DFT results

| Formula | Space group | System | Method | Resistivity at 300 K [μΩ cm] |
|---|---|---|---|---|
| In<sub>3</sub>CuPd<sub>4</sub> | No. 123 | - | r2SCAN meta-GGA | 8.6 |
| Y3IrZn2Al3 | P-62m | - | r2SCAN meta-GGA | 56.2 |
| Sc3S2 | R-3m | +2.4% uniaxial strain along [0001] | r2SCAN meta-GGA | 87.1 |
| RuNbTa<sub>2</sub> | No. 225 | - | r2SCAN meta-GGA | 10.2 |